First-principles data

DFT-r2SCAN run on a-InZnO (In:Zn = 1:2), O atom (bonded to 4 Zn; 3.49 Å from the defect) at an O vacancy holding one H (charge +1; as H on metal; the missing O was bonded to 1 In and 3 Zn; nearest metals Zn at 1.9 Å, Zn at 1.9 Å, In at 2.4 Å, Zn at 2.8 Å and In at 3.0 Å) (remark: not checked against measurements; a learned potential made the glass; includes a lasting rearrangement of the glass; without the cell's charged background, about 0.2 eV higher per unit of positive charge; with the core hole its sign may differ) finished: initial-state O 1s binding energy relative to the average for oxygen in the defect-free film = -0.26 eV, initial-state chemical shift of the O 1s XPS binding energy from the same atom's defect-free value = -0.09 eV
DFT-r2SCAN run on a-InZnO (In:Zn = 5:1), O atom (bonded to 4 In; 2.88 Å from the defect) at interstitial H (charge -1; as H on metal; nearest metals In at 1.7 Å, In at 1.8 Å, In at 2.7 Å, Zn at 3.4 Å and Zn at 3.6 Å) (remark: not checked against measurements; a learned potential made the glass; usually not the lowest form at this charge; without the cell's charged background, about 0.2 eV higher per unit of positive charge; with the core hole its sign may differ) finished: initial-state O 1s binding energy relative to the average for oxygen in the defect-free film = -0.31 eV, initial-state chemical shift of the O 1s XPS binding energy from the same atom's defect-free value = -0.31 eV